InSiS₃ (P3̄1m, No. 162), neutral vacant In site; r²SCAN; total magnetic moment change ΔM upon vacancy formation: 1 μB
Cu₂LiAs₂ (C2/m, No. 12), (111̄) surface plane; RPBE; RPBE-calculated oxygen adsorption energy ΔE_O*: 1.085 eV; OOH adsorption energy (RPBE): 3.32 eV; relative adsorption energy Ead(O) − Ead(OOH) at the RPBE level: -2.23 eV
ScTaC (Pmmn); RPA on RPBE's orbitals, for r²SCAN+rVV10's lowest face; RPA surface energy: 1.51 J/m2
AlIn₃O₆ (R3̄, No. 148), interstitial Cu atom; a hydrogen-like model (on r²SCAN's band mass) (remark: a hydrogen-like estimate); depth of the donor charge transition level from the CBM: 0.03 eV
WSn₃O₆ (C2/c, No. 15), (001) surface plane; the study of adsorption in HSE06 (starting from r²SCAN's structures); E_ads of OH (HSE06): 0.96 eV
In2Ti2O7 (Pnma); r²SCAN; enthalpy of formation: -2.6 eV/atom
SnTiO₄ (P4̄2₁m, No. 113); r²SCAN; G-modulus: 107 GPa; Young's modulus E: 275 GPa
luzonite-type AlGa₃As₄, vanadium-on-Al substitution; the study of a defect in HSE06 (in r²SCAN's lattice); HSE06 acceptor ionisation energy of the defect, measured from the top of the valence band: 1.32 eV; min(ET − EV, EC − ET) for the deepest defect level in HSE06: 0.34 eV
VScGe (I4/mmm, No. 139); PBEsol; cell volume per atom: 17 Å^3/atom
Al₄Ge₂O₉HF₃ (Pc, No. 7); HSE06; calculated min. direct gap: 6.29 eV
Hf15ReO32 (P1); r²SCAN (remark: the magnetic order is undecided); maximum local moment m_max: 0.49 μB; saturation magnetic polarisation Js: 0.02 T; FM stabilisation energy against the most favourable competing order: 0.0 meV per magnetic atom
Ru₃MoP₂ (Pmn2₁, No. 31), (010) surface plane; r²SCAN; work function Φ: 4.8 eV
Al₂MgPo₄ (I4̄, No. 82); DD-r²SCANH with spin-orbit coupling; Eg^dir − Eg (DD-r2SCANH): 0.00 eV
Al₃Se₂S₂ (C2/m, No. 12); r²SCAN+rVV10; cell volume per atom: 19 Å^3/atom
AlCo₄ (I4/m, No. 87), (312) surface plane; r²SCAN; surface energy: 2.5 J/m2
ZnGa36N36 (P3m1), no spin; r²SCAN; enthalpy of formation: -0.5 eV/atom
AgZnGaS3 (Cm); r²SCAN; density: 4.49 g/cc; decomposition energy ΔEd (compound minus competing phases): 22 meV per atom; energy of cohesion: 3.39 eV/atom
beta-ZnP₂; HSE06 with spin-orbit coupling where it matters, at 300 K; density of states effective mass of holes calculated with the HSE06 hybrid functional: 1.20 m₀
NaAlTi3O8 (Cm), (100) surface; r²SCAN; surface energy: 1.1 J/m2
PtFe₇ (Im3̄m, No. 229), (110) surface plane; RPBE (remark: on the Fe side of (110), next to Fe); RPBE activation energy for CO dissociation from the gas phase: 0.04 eV; DFT-RPBE CO dissociation barrier relative to the adsorbed molecule: 1.57 eV; RPBE transition-state energy for CO dissociation: 0.04 eV; RPBE energy of CO fragments coadsorbed on neighboring sites: -1.13 eV
Au₃Cu₅ (Cmmm, No. 65); r²SCAN; cell volume per atom: 14 Å^3/atom
Ba2SiSe4 (P21/m), (010) surface; r²SCAN; surface energy: 0.3 J/m2
VGaO₂ (C2/m, No. 12); r²SCAN+U; maximum local moment m_max: 1.46 μB; saturation magnetic polarisation Js: 0.00 T; absolute value of the spin polarization at EF: 0.00 %; FM stabilisation energy against the most favourable competing order: -47 meV per magnetic atom
Hg₃Na₅Cs (Cmcm, No. 63); r²SCAN; net spin moment: 0.0 Bohr magnetons per atom
RuNi₃₁Mo₁₆ (Fmm2, No. 42); r²SCAN; cell volume per atom: 12 Å^3/atom
SnHgSe (P2₁/m, No. 11); r²SCAN+rVV10; enthalpy of formation: -0.2 eV/atom
Mg3HgSe4 (P-43m); r²SCAN; enthalpy of formation: -1.2 eV/atom
Ba2FeGe2O7 (P-421m); r²SCAN; calculated band gap: 0.9 eV
V₃₆C₂₃P (Pmm2, No. 25), non-spin-polarized; r²SCAN; density: 6.03 g/cc; energy of cohesion: 6.38 eV/atom; DOS at the Fermi level: 0.449 per eV per atom
B-type Y₂O₃; r²SCAN; enthalpy of formation: -3.8 eV/atom [observed: Y2O3 (Ia-3): formation enthalpy -1908.5 kJ/mol]
TaLiO₃ (Pnma, No. 62); HSE06; calculated band gap: 4.2 eV [observed: TaLiO3 (R3c): band gap 4.7 eV]
Hg3Al2Se6 (C2); r²SCAN; net spin moment: 0.0 Bohr magnetons per atom